Simulation summary

When Au2BaSiS2Se2 (P21212) is calculated with r²SCAN, the photon energy at which the absorption coefficient reaches 10 μm⁻¹ is 2.896 eV, the reflectance (589 nm) is 22.83 %, the optical constant n at 589 nm is 2.830, the extinction coefficient at 589 nm is 0.024, the optical constant n at 193 nm is 1.988 and the extinction coefficient at 193 nm is 1.768.
When Ag2B2TeSe3 (P1) is calculated with GGA-PBEsol, the photon energy at which the absorption coefficient reaches 10 μm⁻¹ is 2.217 eV, the reflectance (589 nm) is 37.29 %, the optical constant n at 589 nm is 4.116, the extinction coefficient at 589 nm is 0.280, the optical constant n at 193 nm is 1.910 and the extinction coefficient at 193 nm is 1.990.
When AlGa2YN4 (Pmm2) is calculated with GGA-PBEsol, the photon energy at which the absorption coefficient reaches 10 μm⁻¹ is 3.111 eV, the reflectance (589 nm) is 23.67 %, the optical constant n at 589 nm is 2.894, the extinction coefficient at 589 nm is 0.039, the optical constant n at 193 nm is 2.092 and the extinction coefficient at 193 nm is 1.793.
When Ga3NP2 (I-4m2) is calculated with SCAN+rVV10, the photon energy at which the absorption coefficient reaches 10 μm⁻¹ is 2.224 eV, the reflectance (589 nm) is 30.38 %, the optical constant n at 589 nm is 3.412, the extinction coefficient at 589 nm is 0.373, the optical constant n at 193 nm is 2.050 and the extinction coefficient at 193 nm is 2.992.
We ran GGA-PBEsol on InPt2Ti2Sb (I-42d) and found that its photon energy at which the absorption coefficient reaches 10 μm⁻¹ is 1.380 eV, its reflectance (589 nm) is 55.51 %, its optical constant n at 589 nm is 4.034, its extinction coefficient at 589 nm is 3.306, its optical constant n at 193 nm is 1.550 and its extinction coefficient at 193 nm is 2.145.
We ran GGA-PBEsol on Sr3Al3Ge2NbO14 (P321) and found that its photon energy at which the absorption coefficient reaches 10 μm⁻¹ is 4.167 eV, its reflectance (589 nm) is 10.67 %, its optical constant n at 589 nm is 1.970, its extinction coefficient at 589 nm is 0.000, its optical constant n at 193 nm is 1.898 and its extinction coefficient at 193 nm is 0.605.
We ran HSE on Sc4TaNb3O16 (C2) and found that its photon energy at which the absorption coefficient reaches 10 μm⁻¹ is 5.262 eV, its reflectance (589 nm) is 13.98 %, its optical constant n at 589 nm is 2.195, its extinction coefficient at 589 nm is 0.000, its optical constant n at 193 nm is 2.866 and its extinction coefficient at 193 nm is 1.049.
We ran rev-vdW-DF2 on MoCa2O5 (I4mm) and found that its photon energy at which the absorption coefficient reaches 10 μm⁻¹ is 3.417 eV, its reflectance (589 nm) is 13.41 %, its optical constant n at 589 nm is 2.156, its extinction coefficient at 589 nm is 0.000, its optical constant n at 193 nm is 2.115 and its extinction coefficient at 193 nm is 0.984.
We ran HSE on Si4AsN3O2 (P1) and found that its photon energy at which the absorption coefficient reaches 10 μm⁻¹ is 5.187 eV, its reflectance (589 nm) is 11.66 %, its optical constant n at 589 nm is 2.037, its extinction coefficient at 589 nm is 0.000, its optical constant n at 193 nm is 2.616 and its extinction coefficient at 193 nm is 0.568.
When Rh3CoAs4S4 (R3) is calculated with GGA-PBEsol, the photon energy at which the absorption coefficient reaches 10 μm⁻¹ is 1.468 eV, the reflectance (589 nm) is 52.58 %, the optical constant n at 589 nm is 5.369, the extinction coefficient at 589 nm is 2.173, the optical constant n at 193 nm is 1.195 and the extinction coefficient at 193 nm is 2.035.
When tetragonal NbYO4 is calculated with HSE, the photon energy at which the absorption coefficient reaches 10 μm⁻¹ is 5.841 eV, the reflectance (589 nm) is 12.71 %, the optical constant n at 589 nm is 2.108, the extinction coefficient at 589 nm is 0.000, the optical constant n at 193 nm is 2.962 and the extinction coefficient at 193 nm is 0.822.
We ran DD-RSH-CAM on TaGaSrO5 (C2/c) and found that its photon energy at which the absorption coefficient reaches 10 μm⁻¹ is 7.277 eV, its reflectance (589 nm) is 8.739 %, its optical constant n at 589 nm is 1.839, its extinction coefficient at 589 nm is 0.000, its optical constant n at 193 nm is 2.224 and its extinction coefficient at 193 nm is 0.000.